Simulation summary

Q: What does AM05 give for ordered Ge0.5Si0.5O2 (Cmmm)?
A: The calculated band gap is 2.62 eV.

Q: What does PET-OMAD-S (machine-learned potential) give for ordered InBr0.5I0.5 (Cm) ((001) in-plane biaxial strain of -1%)?
A: The volume is 32.3 Å³ per atom.

Task: estimate the DFT-r2SCAN result for ordered Mg0.2Hg0.8S (I-4) ([110] axis strained uniaxially by -3%).
Answer: lattice constant c 5.983 Å, density 6.503 g/cm³, mean distance to the nearest neighbour 2.503 Å, shortest distance from S to its first shell of neighbours 2.441 Å, longest distance from S to its first shell of neighbours 2.580 Å and mean transverse strain 1.213 %

Task: estimate the rSCAN result for ordered AlW0.5Mo0.5 (C2/m) ((001) in-plane biaxial strain of +2%).
Answer: volume 15.6 Å³ per atom

Q: What does DFT-PBEsol give for NbScCa2O6 (P4/mmm)?
A: The volume is 12.8 Å³ per atom.

Q: What does rSCAN give for CoLiO2 (P4/mmm)?
A: The density of states within about 0.2 eV of the Fermi level is 0.388 states/eV per atom, the mean Fermi velocity is 3.945 10⁵ m/s, the spin polarisation near the Fermi level is -25.69 %, the largest spin moment on one atom is 2.535 μB and the energy relative to the R-3m structure is 229.9 meV/atom.

Task: estimate the revTPSS result for Sr (P6_3/mmc).
Answer: density of states within about 0.2 eV of the Fermi level 1.353 states/eV per atom and mean Fermi velocity 2.635 10⁵ m/s

Task: estimate the DFT-PBEsol result for a free-standing 2D crystal of GeSe2 (isotropic in-plane strain of +3.2%).
Answer: electron affinity 5.85 eV

Task: estimate the PBEsol0 result for ordered Ga0.5Al0.5N (P4/mmm).
Answer: calculated smallest direct gap 4.289 eV

Q: What does DFT-PBE give for MoW2O9 (Cmmm) (+1.6% biaxial strain in (100), no Poisson relaxation)?
A: The calculated smallest direct gap is 0.983 eV.

Task: estimate the SevenNet-0+D3(BJ) (machine-learned potential) result for ordered AlSe0.75S0.25 (P3m1).
Answer: formation energy -0.73 eV per atom

Task: estimate the DFT-r2SCAN result for GeSi2O6 (C222) (at p = 9 GPa).
Answer: volume 13.6 Å³ per atom

Q: What does DFT-PBE give for ordered W0.75Mo0.25O3 (P4) (+1.5% biaxial strain in (001), no Poisson relaxation)?
A: The calculated band gap is 0.19 eV.

Task: estimate the HSEsol result for GaAlCdS4 (I-4) ((110) in-plane biaxial strain of -3%).
Answer: calculated band gap 3.30 eV

Q: What does DFT-PBEsol give for HfAl2SrO6 (I-42m)?
A: The formation energy is -3.15 eV per atom.

Q: What does DFT-PBE give for Ni3S2 (R32)?
A: The resistivity times mean free path, ρλ (along c) is 18.51 10⁻¹⁶ Ω m².